At the PBEsol on HSE06 geometries level, Mn on Ga's site next to interstitial N in wurtzite GaN (P63mc) (charge -1, spin 2, about Cs symmetry, nucleus: Ga with 5 N at 1.93 to 2.03 Å, 3.16 Å from the atom with the most spin) (remark: the isotropic part lacks core polarization) shows an isotropic hyperfine parameter a(⁶⁹Ga) of 22.7 MHz and a Ga-69 dipolar hyperfine constant A_dip (A∥ = A_iso + 2A_dip) of 1.42 MHz.
According to DD-PBE0 on HSE06 geometries, Ca on Al's site next to Ge on Al's site in α-Al2O3 (R-3c) (charge +1, spin 1/2, about C1 symmetry, nucleus: O with 4 Al at 1.87 to 2.18 Å and 1 O at 2.12 Å, with the most spin) has an a_iso(¹⁷O) of -66.2 MHz, an anisotropic part b of the ¹⁷O hyperfine interaction (A∥ = a_iso + 2b) of -83.7 MHz, a ¹⁷O NQCC of -8.73 MHz and a local spin population from Voronoi analysis of 0.507 electrons.